Formula & Symmetry & System & Method & Result \\
\hline
ZnGeCSe (11-20) surface & R3m & film 3.5 angstroms in thickness & vdW-DF2 & IP 5.3 eV \\
Cs6ZnSe4 & P63mc & - & GGA-PBEsol & directionally averaged hole effective mass (harmonic mean) 1.696 m₀ \\